DFT results

- CuAu-I ordered InGaAs2 in P-4m2, Sc incorporated on the Ga sublattice (ScGa), In and Ga in alternate (001) planes (the real alloy is mostly random), charge 0: r2SCAN (remark: such values missed their lab check, which had only other elements; one k-point can split like atoms by about 0.3 eV) initial-state In 3d binding-energy shift from the perfect crystal (mean over 8 atoms 4.2 Å from the defect's centre) 0.02 eV, initial-state Ga 2p binding-energy shift from the perfect crystal (mean over 4 atoms 4.2 Å from the defect's centre) -0.05 eV